DFT results

- NiTaB$_{2}$ in C2/m, (11$\bar{2}$) face, no spin: PBEsol vacuum work function 4.95 eV
- AgGe$_{2}$SbTe$_{4}$ in R$\bar{3}$m, temperature: 600, bands: hse06, doping: 21: Boltzmann transport at a constant relaxation time (r²SCAN's bands fitted to HSE06's, with spin-orbit coupling) p-type Seebeck coefficient S (CRTA, p = 10²¹ cm⁻³, T = 600 K) 83 uV/K, conductivity effective mass m*$_{c}$ at 600 K for a hole concentration of 10²¹ cm⁻³ 0.38 m₀, hole complexity factor at 600 K and p = 10²¹ cm⁻³ 7.6, p-type PF_max (600 K, τ = 10 fs) 68.1 μW/(cm K²), peak thermoelectric power factor (PF) for holes along the most favourable axis at 600 K with a constant relaxation time of 10 fs 69.7 μW/(cm K²), ratio of the maximum p-type power factor along the best axis to the worst-axis power factor at the same carrier concentration and 600 K 1.0
- Cu3Sn in P63/mmc: r²SCAN+rVV10 density 9.28 g/cm3, energy relative to the most stable decomposition products 13 meV per atom, crystal binding energy relative to isolated atoms 3.96 eV per atom, D(E$_{F}$) 0.24 per eV per atom; vs lab value: Cu3Sn (orthorhombic Cu3Ti type, Pmmn): density 8.9 g/cm³
- AlBiSrBaO$_{6}$ in I$\bar{4}$: r2SCAN density 7.11 g/cm3, crystal binding energy relative to isolated atoms 5.13 eV per atom